DFT results

At the r2SCAN meta-GGA level, GeLaZn3 (Cmcm) (remark: metallic, and in good metals electrons carry most of the heat) shows an electronic thermal conductivity LσT at room temperature (Wiedemann–Franz) of 35 W/m-K, a Pugh's ratio B/G of 1.69, a speed of sound (longitudinal) of 4.57 km s⁻¹, a shear sound velocity of 2.63 km s⁻¹, an average sound speed v_avg of 2.92 km s⁻¹, a Debye temperature θ_D of 325 K and a theoretical minimum κ_L of 0.76 W/m-K. At the r2SCAN meta-GGA level, Hf2PdAg3 (P4mm) (remark: metallic, and in good metals electrons carry most of the heat) shows an electronic thermal conductivity LσT at room temperature (Wiedemann–Franz) of 18 W/m-K, a Pugh's ratio B/G of 2.86, a speed of sound (longitudinal) of 4.15 km s⁻¹, a shear sound velocity of 2.02 km s⁻¹, an average sound speed v_avg of 2.27 km s⁻¹, a Debye temperature θ_D of 258 K and a theoretical minimum κ_L of 0.66 W/m-K.